Compound, Symmetry, Theory, Remark, Alloy formation enthalpy from the P-62m parent compounds Y3NiCu2Al3 and Y3NiLi2Al3 [meV/atom]
hexagonal Y3NiLiCuAl3, "P-62c, no. 190", optPBE-vdW, doubtful: it includes the strain energy of another functional's geometry, 8.627